VIrAl2 [Fm-3m] | DFT-PBEsol | electronic density of states near the Fermi level (within about 0.2 eV): 0.557 states/eV per atom | average band velocity magnitude at E_F: 4.313 10⁵ m/s | degree of spin polarisation around E_F: 63.63 % | modulus of rigidity (Hill average): 98.03 GPa | VRH Young's modulus: 250.2 GPa | elastic stiffness c11: 262.9 GPa
NaCrF6 [Fm-3m], (001) surface, 12.2 Å film | DFT (LDA) | electronic density of states near the Fermi level (within about 0.2 eV): 0.953 states/eV per atom | degree of spin polarisation around E_F: 100 % | largest local spin magnetic moment μ_spin: 0.974 Bohr magnetons
Sn4PSe3 [I4/mmm], (100) surface, 5.8 Å film | DFT (LDA) (remark: doubtful) | electronic density of states near the Fermi level (within about 0.2 eV): 0.433 states/eV per atom
(10-10)-oriented PdAu3Cu2In3 surface [P-62m], 19.8 Å thick film | BLYP (remark: doubtful) | electronic density of states near the Fermi level (within about 0.2 eV): 0.325 states/eV per atom
MgCo5Ga4 [P4/mmm] | DFT-PBEsol | electronic density of states near the Fermi level (within about 0.2 eV): 0.401 states/eV per atom
Rb2NbCl6 [Fm-3m], (111) surface, 23.0 Å film | DFT-r2SCAN | electronic density of states near the Fermi level (within about 0.2 eV): 1.221 states/eV per atom
(11-20)-oriented MgInVCl6 surface [P312], 9.5 Å thick film | DFT-PBEsol | electronic density of states near the Fermi level (within about 0.2 eV): 0.464 states/eV per atom | degree of spin polarisation around E_F: 100 %
Mg4Au3In [R-3m] | DFT-PBEsol | electronic density of states near the Fermi level (within about 0.2 eV): 0.279 states/eV per atom
(11-20)-oriented ZrNiCuAl surface [P-6m2], 4.1 Å thick film | DFT-r2SCAN | electronic density of states near the Fermi level (within about 0.2 eV): 0.703 states/eV per atom
NiTe (nickel monotelluride) [I4/m] | mBEEF | electronic density of states near the Fermi level (within about 0.2 eV): 0.623 states/eV per atom
(001)-oriented Ru3Rh2CoAl6 surface [Immm], 12.5 Å thick film | N12 | electronic density of states near the Fermi level (within about 0.2 eV): 0.477 states/eV per atom
Sr2RuCuO6 [I4/m] | DFT-PBEsol | electronic density of states near the Fermi level (within about 0.2 eV): 0.570 states/eV per atom | degree of spin polarisation around E_F: 67.09 % | modulus of rigidity (Hill average): 51.81 GPa | VRH Young's modulus: 137.8 GPa | elastic stiffness c11: 246.9 GPa | elastic stiffness c12: 84.00 GPa